DFT results

Within a collision-limit estimate on ωB97M(2)//PBE0-D3(BJ), the gas-phase reaction Fe(PF3)5 → Fe(PF3)4 + PF3 (remark: not checked against measurements; far from the other functionals) is found to have a log10 of the upper limit to the high-pressure-limit rate constant (s⁻¹) at 400 °C of -2.2.
Within r2SCAN molecular dynamics, the S knock-on in WS2 (2H polytype, bonded to 3 W, 150-atom cell at 0 K, at r2SCAN+rVV10's lattice, kicked along [0.7 0.3 -1 0.48], 31° from pointing at a bonded neighbour, on a line that passes 0.8 Å from the S atom 4.4 Å ahead, one trajectory after a recoil of 56.3 eV) is found to have a residual S vacancy count of 1, a residual W vacancy count of 0.00, a number of displaced atoms remaining (interstitial, off-site or antisite) of 1, a like-atom replacement count of 3 and a final PKA distance d_final from its starting site of 6.7 Å.
the surface reaction CoCl2(ads) → CoCl(ads) + Cl(ads) on Co/Si-terminated CoSi(100) with 13.7 Si adatoms per nm² (1.17 nm² cell) was studied in rev-vdW-DF2 (remark: the saddle has no imaginary mode on a rigid slab), where its r(Co···Cl) of the scissile bond in the transition structure equals 3.56 Å, its net charge on the adsorbate at the saddle point (Bader partitioning) equals -1.68 e and its ΔE_ZPE‡ for the forward reaction equals -0.01 eV.
Within r²SCAN, a Zn atom (bonded to 4 O; 3.50 Å from the defect) at interstitial H (charge -1; as H on metal; nearest metals Ga at 1.5 Å, Ga at 2.7 Å, Ga at 2.8 Å, Ga at 3.2 Å and Zn at 3.4 Å) in gallium zinc oxide (amorphous, 5 Ga per 1 Zn) (remark: not checked against measurements; a learned potential made the glass; usually not the lowest form at this charge; without the cell's charged background, about 0.2 eV higher per unit of positive charge; with the core hole its sign may differ) is found to have an initial-state Zn 1s core-level shift (CLS) from the mean Zn binding energy in the defect-free film of 0.36 eV and a defect-induced initial-state shift in the Zn 1s binding energy of the same atom of 0.20 eV.